{"compound": "GePb2", "space_group": "Fm-3m, cubic", "method": "LDA", "heat of formation [eV per atom]": 0.18}
{"compound": "Li3SbTe4", "space_group": "Pm-3m, cubic", "method": "GGA-PBEsol", "heat of formation [eV per atom]": -0.29}
{"compound": "Ba2F3N3Rh2", "space_group": "Fmm2, orthorhombic", "method": "SevenNet-l3i5 (machine-learned potential)", "heat of formation [eV per atom]": -1.26}
{"compound": "OTeZr", "space_group": "F-43m, cubic", "method": "GGA-PBE", "heat of formation [eV per atom]": -0.80}
{"compound": "In4PSb3", "space_group": "Amm2", "method": "GGA-PBE", "heat of formation [eV per atom]": -0.11}
{"compound": "Ti2YAl3O9", "space_group": "Cmmm", "method": "GGA-PBE", "heat of formation [eV per atom]": -2.60}
{"compound": "LiNbSe3", "space_group": "R-3c", "method": "r²SCAN", "heat of formation [eV per atom]": -0.87}
{"compound": "AlGaInP3", "space_group": "P3m1, trigonal", "method": "LAK", "heat of formation [eV per atom]": -0.57}
{"compound": "Sb2CuSn", "space_group": "Fm-3m", "method": "GGA-PBE", "remark": "doubtful: it includes the strain energy of another functional's geometry", "heat of formation [eV per atom]": 0.34}
{"compound": "ordered Ge0.5Sn2.5N4", "space_group": "Pm, monoclinic", "method": "GGA-PBE", "heat of formation [eV per atom]": 0.31}
{"compound": "IMgNZn", "space_group": "R3m, rhombohedral", "method": "SevenNet-0 (machine-learned potential)", "heat of formation [eV per atom]": -0.31}
{"compound": "LuCrO3 (lutetium chromite)", "space_group": "Pnma, orthorhombic", "method": "GGA-PBE", "remark": "not the ground state; doubtful", "heat of formation [eV per atom]": -2.74}
{"compound": "B2 RhTi", "space_group": "Pm-3m, cubic", "method": "GGA-PBE", "heat of formation [eV per atom]": -0.72, "experimental value": "RhTi (phase not stated): formation enthalpy -143 kJ/mol (calorimetry at 1400 K, high-temperature mixing calorimetry)"}
{"compound": "NbPtS4", "space_group": "P2/m, monoclinic", "method": "SevenNet-l3i5 (machine-learned potential)", "remark": "doubtful: it includes the strain energy of another functional's geometry", "heat of formation [eV per atom]": -0.61}
{"compound": "Ag2SnTe4Zn", "space_group": "Aem2, orthorhombic", "method": "GGA-PBEsol", "heat of formation [eV per atom]": -0.12}
{"compound": "GaIrLi2", "space_group": "F-43m, cubic", "method": "PET-OMAD-S (machine-learned potential)", "heat of formation [eV per atom]": -0.39}
{"compound": "BiSbTe3", "space_group": "Cm, monoclinic", "method": "PBE+D3(BJ)", "heat of formation [eV per atom]": -0.18}
{"compound": "ordered AlP0.4As0.4Sb0.2", "space_group": "I-4m2, tetragonal", "method": "PET-OMAD-S+D3(BJ) (machine-learned potential)", "heat of formation [eV per atom]": -0.33}
{"compound": "SrPd2As2", "space_group": "P4/mmm", "method": "GGA-PBE", "heat of formation [eV per atom]": -0.75}
{"compound": "Nb4Si5V2", "space_group": "Ibam, orthorhombic", "method": "GGA-PBE", "heat of formation [eV per atom]": -0.64}
{"compound": "C3Hf4N3Zr2", "space_group": "Cm, monoclinic", "method": "MACE-MPA-0 (machine-learned potential)", "heat of formation [eV per atom]": -1.44}
{"compound": "Sr3ZrTi2O9", "space_group": "Cmmm", "method": "MACE-MPA-0+D3(BJ) (machine-learned potential)", "heat of formation [eV per atom]": -3.39}
{"compound": "Al2HfO6Zn", "space_group": "P-3m1, trigonal", "method": "MACE-MPA-0+D3(BJ) (machine-learned potential)", "heat of formation [eV per atom]": -2.87}
{"compound": "Au3S2TaTe2", "space_group": "Cmm2, orthorhombic", "method": "GGA-PBEsol", "remark": "doubtful: it includes the strain energy of another functional's geometry", "heat of formation [eV per atom]": -0.29}
{"compound": "Cl3Cs2GeI3", "space_group": "R3m, rhombohedral", "method": "SevenNet-l3i5+D3(BJ) (machine-learned potential)", "heat of formation [eV per atom]": -1.35}
{"compound": "ordered Ta0.5Nb0.5P", "space_group": "P3m1, trigonal", "method": "r²SCAN", "heat of formation [eV per atom]": -0.62}
{"compound": "TlKMnF4", "space_group": "I4mm", "method": "r²SCAN", "remark": "doubtful: it includes the strain energy of another functional's geometry", "heat of formation [eV per atom]": -2.68}
{"compound": "AlAs3GaIn", "space_group": "Imm2, orthorhombic", "method": "GGA-PBEsol", "heat of formation [eV per atom]": -0.30}
{"compound": "AsNa3Se4", "space_group": "P-421c, tetragonal", "method": "PET-OMat-S (machine-learned potential)", "heat of formation [eV per atom]": -0.70}
{"compound": "MnFeV2O6", "space_group": "R3", "method": "PBE+U", "heat of formation [eV per atom]": -2.16}
{"compound": "C3HfZr2", "space_group": "I4/mmm, tetragonal", "method": "GGA-PBE", "heat of formation [eV per atom]": -0.95}
{"compound": "OTaTe", "space_group": "Cmmm, orthorhombic", "method": "r²SCAN", "remark": "doubtful: it includes the strain energy of another functional's geometry", "heat of formation [eV per atom]": -1.26}